Calculated properties

Compound; Symmetry; System; Method; Remark; Result
aqueous [Ti(H2O)7]⁴⁺; -; capped trigonal prismatic, singlet; B3LYP-D4/C-PCM with 12 explicit outer waters; -; "mean Ti–O(H2O) bond length 2.037 angstrom; mean H-bond count with outer waters (solute as donor) 13; average number of H-bonds accepted from outer-shell waters 0.0"
wurtzite beryllium oxide; P63mc, hexagonal; Be-site Sb (SbBe); HSE06; -; "zero-phonon line for hole capture in charge state 0 5.90 eV; Franck–Condon relaxation energy on hole trapping by the 0 charge state 1.44 eV; mean phonon energy Eph for capture of a hole by the 0 charge state 87 meV; lower bound on the Huang–Rhys factor S for hole capture in charge state 0 16.6; classical activation energy for non-radiative capture of a hole by the defect with charge 0 3.46 eV; PL peak position for radiative hole capture by the 0 charge state 4.46 eV"
gaseous RhI(CO)2; -; name: dicarbonyliodorhodium; ωB97X-D3(BJ); -; "E_ZPE 0.474 eV; lowest harmonic wavenumber ν̃_min 61 cm-1; highest vibrational frequency in the harmonic approximation 2208 cm-1"
a-InGaZnO (In:Ga:Zn = 2:3:1); -; "O atom (neighbours Ga at 1.84 Å (which has 4 O), Zn at 1.99 Å (5 O), In at 2.11 Å (5 O); 2.63 Å from the defect) at interstitial H (charge 0; as H on metal; nearest metals Zn at 1.9 Å, Zn at 1.9 Å, In at 2.8 Å, In at 3.0 Å and Ga at 3.2 Å)"; r2SCAN; "a learned potential made the glass; this form is never the stable one in HSE06"; "contact hyperfine parameter for O-17 -10.6 MHz; principal ¹⁷O hyperfine coupling constant of smallest magnitude 1.3 MHz; principal ¹⁷O HFCC (middle in magnitude) 1.7 MHz; largest-magnitude principal value of the ¹⁷O hyperfine tensor -34.8 MHz"